First-principles data

PBE gives Cu5Co3 (P-6m2) (at 8 GPa) a dilatation ΔV/V of -5.146 %.
r2SCAN gives hexagonal LaCl3 (#176) (at a pressure of 4 GPa) a dilatation ΔV/V of -8.813 %.
r2SCAN gives GeBi2S2Te2 (I-4m2) (at 6 GPa) a dilatation ΔV/V of -9.287 %.
rev-vdW-DF2 predicts that hexagonal AlBN2 (#189) (at a pressure of 1 GPa) has a dilatation ΔV/V of -2.791 %.
PBE predicts that tetragonal Li3SeS2 (#123) (at a pressure of 15 GPa) has a dilatation ΔV/V of -18.69 %.
r2SCAN gives trigonal Ge2SiC (#156) (at a pressure of 8 GPa) a dilatation ΔV/V of -7.550 %.
r2SCAN+D3(BJ) gives hexagonal B2NP (#187) (at a pressure of 2 GPa) a dilatation ΔV/V of -5.949 %.
r2SCAN predicts that tetragonal PbCdS2 (#140) (at a pressure of 4.5 GPa) has a dilatation ΔV/V of -6.433 %.
rev-vdW-DF2 gives trigonal MoReSe3Te (#156) (at a pressure of 6 GPa) a dilatation ΔV/V of -10.14 %.
PBE predicts that Li2Fe3TeO8 (P63mc) (at 4.5 GPa) has a dilatation ΔV/V of -4.486 %.
PBEsol predicts that tetragonal TlPbI2Br (#123) (at a pressure of 3 GPa) has a dilatation ΔV/V of -11.04 %.
PBEsol gives tetragonal PdPb2 (#140) (at a pressure of 1.5 GPa) a dilatation ΔV/V of -1.758 %.
r2SCAN predicts that β-tridymite SiO2 (at a pressure of 4 GPa) has a dilatation ΔV/V of -2.396 %.
PBEsol gives rhombohedral AuSbSSe (#160) (at a pressure of 3 GPa) a dilatation ΔV/V of -7.639 %.
PBE predicts that rhombohedral AgCu3Ni2Sn2 (#160) (at a pressure of 2.5 GPa) has a dilatation ΔV/V of -1.956 %.
r2SCAN+D3(BJ) gives trigonal As2AlB3N6 (#156) (at a pressure of 1 GPa) a dilatation ΔV/V of -2.188 %.
PBE predicts that InGaN2 (P3m1) (at 6 GPa) has a dilatation ΔV/V of -3.851 %.
PBEsol predicts that rhombohedral ordered Ge0.2Si0.8C (#160) (at a pressure of 5 GPa) has a dilatation ΔV/V of -2.819 %.
PBEsol gives tetragonal TaNb2P3 (#139) (at a pressure of 4 GPa) a dilatation ΔV/V of -2.117 %.
PBEsol gives rhombohedral ScYAl2O6 (#155) (at a pressure of 1.5 GPa) a dilatation ΔV/V of -0.723 %.
PBE+D3(BJ) gives HfSn3S7Se (P3m1) (at 1.5 GPa) a dilatation ΔV/V of -4.149 %.
PBEsol gives trigonal LaScO3 (#156) (at a pressure of 12 GPa) a dilatation ΔV/V of -7.611 %.
r2SCAN predicts that anti-CdCl2-type Cs2O (R-3m) (at 0.5 GPa) has a dilatation ΔV/V of -4.803 %.
PBEsol gives hcp Co (at a pressure of 5 GPa) a dilatation ΔV/V of -1.846 %.
PBE+D3(BJ) gives trigonal ordered InSe0.5S0.5 (#156) (at a pressure of 4.5 GPa) a dilatation ΔV/V of -10.36 %.
PBE gives hexagonal LaNi3Pb2 (#191) (at a pressure of 1.5 GPa) a dilatation ΔV/V of -1.690 %.
PBE+D3(BJ) predicts that hexagonal VMoS2Se2 (#187) (at a pressure of 1.5 GPa) has a dilatation ΔV/V of -2.824 %.
PBEsol predicts that hexagonal MnB2 (#191) (at a pressure of 5 GPa) has a dilatation ΔV/V of -1.891 %.
r2SCAN predicts that SrAl2PbO6 (P4/mmm) (at 6 GPa) has a dilatation ΔV/V of -3.462 %.
PBEsol predicts that NiAs-type CrSb (P63/mmc) (at 5 GPa) has a dilatation ΔV/V of -4.616 %.
PBE gives paraelectric LiNbO3 (at a pressure of 10 GPa) a dilatation ΔV/V of -5.743 %.
PBEsol gives tetragonal Co2Ni3Si10 (#139) (at a pressure of 6 GPa) a dilatation ΔV/V of -3.055 %.